Computed values

At the ωB97M-V//ωB97X-D3(BJ) level, cleavage of free C<sub>2</sub>F<sub>5</sub>Br⁺ into CF<sub>2</sub>Br and CF<sub>3</sub> with the charge remaining on CF<sub>2</sub>Br (parent molecule: bromopentafluoroethane) (remark: not checked against measurements) shows an E<sub>diss</sub> at 0 K of 1.02 eV.
At the r2SCAN molecular dynamics level, the recoil ejection of H from the surface of HF-treated Si(111) (starting termination of one H per top Si, uptake of 2.6 HF per nm²) (momentum imparted along the outward normal to H lying 1.44 Å below the uppermost atom and held to the surface by 1 H-Si bond, 1.15 nm² surface cell at 0 K) (remark: this method missed its lab check on differences between elements' cohesive energies; from the kinematics of one elastic head-on hit from behind, so not a sputtering threshold) shows a minimum He projectile energy E<sub>min</sub> for the threshold recoil of 5.88 eV, a minimum Ne projectile energy E<sub>min</sub> for the threshold recoil of 20.9 eV, a minimum Ar projectile energy E<sub>min</sub> for the threshold recoil of 39.4 eV, a minimum Kr projectile energy E<sub>min</sub> for the threshold recoil of 80.4 eV, a minimum Xe projectile energy E<sub>min</sub> for the threshold recoil of 125 eV and a minimum incident electron energy to transfer the threshold recoil energy of 1.73 keV.
According to rev-vdW-DF2//r2SCAN+rVV10, EtI adsorbed on Si0.5Ge0.5(100)-(2×1), with one H on each dimer atom (adsorbed without dissociation, 0.82/nm²) (remark: not checked against measurements; one random arrangement of the alloy) has an E<sub>ad</sub> (negative values indicate attraction to the surface) of -0.31 eV.
At the RPBE//rev-vdW-DF2 level, Al(CH<sub>3</sub>)<sub>2</sub>Cl* → Al(CH<sub>3</sub>)<sub>2</sub>* + Cl* on the Al-terminated Al<sub>3</sub>Ta(110) surface (remark: this method puts whole depositions too far uphill) shows a ΔE of reaction with adsorbates at infinite separation of 0.31 eV.